Calculated properties

LaNiZn<sub>4</sub> [No. 187] / r2SCAN meta-GGA / energy of formation: -0.35 eV/atom
C<sub>5</sub>H<sub>9</sub>N<sub>2</sub>O<sub>8</sub>Sm [No. 20] / r²SCAN+rVV10 / energy of formation: -1.08 eV/atom
Ti<sub>6</sub>RuGa<sub>3</sub> [No. 11] / r2SCAN meta-GGA / energy of formation: -0.48 eV/atom
Rb<sub>3</sub>PbGe<sub>2</sub>Cl<sub>9</sub> [No. 164] / r²SCAN+rVV10 / energy of formation: -1.59 eV/atom